DFT results

InGaZnO<sub>4</sub> (amorphous), O atom (neighbours Zn at 1.93 Å (which has 4 O), Zn at 1.97 Å (4 O), Zn at 2.10 Å (4 O), In at 2.10 Å (5 O); 2.32 Å from the defect) at an O vacancy holding one H (charge -1; as H on metal; the missing O was bonded to 1 Ga and 3 Zn; nearest metals Zn at 1.8 Å, Zn at 1.9 Å, Zn at 2.0 Å, Ga at 3.0 Å and In at 3.3 Å)
functional: r2SCAN
remark: not checked against measurements; a learned potential made the glass; it may ionize in a larger cell; metals trap two of the electrons, and in HSE06 such forms are almost never as stable as charge +1; without the cell's charged background, about 0.2 eV higher per unit of positive charge; with the core hole its sign may differ
initial-state chemical shift of the O 1s binding energy from its mean in the defect-free film: -0.42 eV
initial-state O 1s core-level shift (CLS) from the same atom's binding energy in the pristine structure: -0.79 eV

amorphous SiO2 with 4.1 Si-CH3 per nm², band of the Si-C stretch of CH3 bonded to Si (mixed with the motion of the slab's own bonds; 4 modes per cell), 1.5 nm² cell
functional: r²SCAN+rVV10
remark: not checked against measurements; one small patch, and a learned potential made the glass; less sure, as it couples to atoms that were held
I<sub>IR</sub> per cell (E ⊥ surface): 92 km/mol